Calculations on the (100) face of cubic Ti3Mn3Sn2 in Pn-3m, no. 224 with r2SCAN yield a specific surface energy of 1.45 J m-2.

With r2SCAN, we obtain for the (111) face of tetragonal ZrNb3Mn8 in P-4m2, no. 115 a specific surface energy of 2.24 J m-2.

With PBEsol, we obtain for the (101) face of tetragonal LuCoC in P4_2/mmc, no. 131 a specific surface energy of 1.95 J m-2.

With r2SCAN, we obtain for the (11-1) face of monoclinic Pd2TiO6 in P2/m, no. 10 (remark: may be polar) a specific surface energy of 1.38 J m-2.

With r2SCAN, we obtain for the (01-18) face of rhombohedral HfTi3 in R-3m, no. 166 a specific surface energy of 1.75 J m-2.

Calculations on the (0001) face of dhcp iron monohydride with r2SCAN yield a specific surface energy of 1.38 J m-2.

With r2SCAN, we obtain for the (114) face of tetragonal VP (vanadium phosphide) in I4_1md, no. 109 a specific surface energy of 2.22 J m-2.

With r2SCAN, we obtain for the (111) face of orthorhombic Mg2TiNbO5N in Pbca, no. 61 a specific surface energy of 1.00 J m-2.

Calculations on the (112) face of orthorhombic InSn3Sb in Imma, no. 74 with r2SCAN+rVV10 yield a specific surface energy of 0.64 J m-2.

Calculations on the (110) surface of Fe2O3 in Cmc21 with r2SCAN+U yield a specific surface energy of 0.79 J m-2. Measurements on Fe2O3 (haematite, R-3c) find a mean surface energy of 1.357 J/m² (surface free energy in vacuo).

Calculations on the (100) face of cubic LiMn2In in F-43m, no. 216 with r2SCAN yield a specific surface energy of 1.28 J m-2.

Calculations on the (010) face of orthorhombic CsK2LiGe4 in Pnma, no. 62 with r2SCAN (remark: perhaps lowered by a distortion) yield a specific surface energy of 0.32 J m-2.

With r2SCAN, we obtain for the (001) surface of Mn4IrPd3 in P4mm a specific surface energy of 1.78 J m-2.

Calculations on the (11-21) face of hexagonal Co4NiRh in P-6, no. 174 with r2SCAN yield a specific surface energy of 2.42 J m-2.

With r2SCAN, we obtain for the (211) face of tetragonal MoMnFe in P4_122, no. 91 a specific surface energy of 2.39 J m-2.

Calculations on the (001) surface of Nb2Mo2Mn8InAlSn2 in P4/mmm with r2SCAN yield a specific surface energy of 1.40 J m-2.

Calculations on the (11-2) surface of RbCO2N4 in C2/c with r2SCAN+rVV10 yield a specific surface energy of 0.25 J m-2.

With r2SCAN+rVV10, we obtain for the (21-30) face of trigonal HfTiMnNiSi2 in P31m, no. 157 a specific surface energy of 2.53 J m-2.

With r2SCAN+rVV10, we obtain for the (01-15) face of rhombohedral TlH3Br4 in R-3c, no. 167 a specific surface energy of 0.17 J m-2.

With r2SCAN, we obtain for the (0001) surface of MnRuSi in P-62m a specific surface energy of 2.14 J m-2.

Calculations on the (231) face of tetragonal AsF5 (arsenic pentafluoride) in I4/m, no. 87 with r2SCAN+rVV10 (remark: perhaps lowered by a distortion) yield a specific surface energy of 0.28 J m-2.

Calculations on the (201) face of monoclinic Rb2PbSn in C2/c, no. 15 with r2SCAN+rVV10 yield a specific surface energy of 0.26 J m-2.

With r2SCAN+rVV10, we obtain for the (22-1) surface of CdZn2TeSe2 in Cc a specific surface energy of 0.60 J m-2.

With PBEsol, we obtain for the (01-12) face of rhombohedral Sc3HfIrPt3BiSb3 in R3m, no. 160 (remark: may be polar) a specific surface energy of 1.47 J m-2.